First-principles data

With DFT-PBEsol, we obtain for Cr2VAs2I2 [C2/m] (+1% biaxial strain in the (001) plane) a density of states within about 0.2 eV of the Fermi level of 0.391 states/eV per atom, a spin polarisation near the Fermi level of 61.24 %, a largest spin moment on one atom of 2.951 μB, an energy relative to the unstrained cell of 1.023 meV/atom and a mean in-plane stress, positive in tension of 0.708 GPa.
Calculations on BaGe [Cmcm] with DFT (r2SCAN) yield a density of states within about 0.2 eV of the Fermi level of 0.269 states/eV per atom.
With DFT-PBEsol, we obtain for HfCoSiGe [Pm, No. 6] a density of states within about 0.2 eV of the Fermi level of 0.515 states/eV per atom.
With DFT-PBEsol, we obtain for Mn3FeSi4 [R3] (+3% shear strain between [1-100] and [0001]) a density of states within about 0.2 eV of the Fermi level of 0.769 states/eV per atom, a spin polarisation near the Fermi level of -37.90 %, a largest spin moment on one atom of 0.870 μB, an energy relative to the unstrained cell of 4.371 meV/atom and a shear stress of 4.235 GPa.
With PBE+D3(BJ), we obtain for InSb3STe2Se3 [Cm, No. 8] (keeping the BiSb3STe2Se3 lattice) (remark: doubtful) a density of states within about 0.2 eV of the Fermi level of 0.074 states/eV per atom.
Calculations on InBPSb [Pmm2, No. 25] with DFT (LDA) yield a density of states within about 0.2 eV of the Fermi level of 0.473 states/eV per atom.
With PBE+D3(BJ), we obtain for the In-Ga-Bi compound In2GaBi3 [Imm2, No. 44] (remark: doubtful) a density of states within about 0.2 eV of the Fermi level of 0.102 states/eV per atom.
With DFT-PBE, we obtain for LaNi2SnPb [I4mm] a density of states within about 0.2 eV of the Fermi level of 0.818 states/eV per atom.
With DFT-PBE, we obtain for Ga4NP2Sb [P-4m2] a density of states within about 0.2 eV of the Fermi level of 0.115 states/eV per atom.
With DFT-PBE, we obtain for iridium vanadium oxide (IrV3O6) [R3m, No. 160] (biaxially strained by -1.5% in the (0001) plane) a density of states within about 0.2 eV of the Fermi level of 0.602 states/eV per atom, an energy relative to the unstrained cell of 4.747 meV/atom and a mean in-plane stress, positive in tension of -2.372 GPa.
Calculations on a 2D sheet of RuOCl2 with DFT-PBEsol yield a density of states within about 0.2 eV of the Fermi level of 0.255 states/eV per atom.
With DFT-PBE, we obtain for the Ru-Co compound Ru4Co [R-3m, No. 166] (biaxially strained by +1.2% in the (0001) plane) a density of states within about 0.2 eV of the Fermi level of 1.321 states/eV per atom, a spin polarisation near the Fermi level of -8.00 %, a largest spin moment on one atom of 1.534 μB, an energy relative to the unstrained cell of 7.424 meV/atom and a mean in-plane stress, positive in tension of 7.130 GPa.